Computed values

* K3RbBeAs2 (R3m): r2SCAN meta-GGA frequency of the lowest Γ-point optical mode (negative values denote imaginary frequencies) 40.29 cm^-1, mean electronic dielectric constant ε∞ 4.220, zero-frequency electronic refractive index (directional average) 2.054
* Ga2AsSb (P3m1), at p = 4 GPa: GAM frequency of the lowest Γ-point optical mode (negative values denote imaginary frequencies) 34.58 cm^-1
* MgCd3S2Se2 (R-3m): DFT (PBEsol) frequency of the lowest Γ-point optical mode (negative values denote imaginary frequencies) 40.94 cm^-1
* VAs (I41md): r2SCAN meta-GGA frequency of the lowest Γ-point optical mode (negative values denote imaginary frequencies) 159.5 cm^-1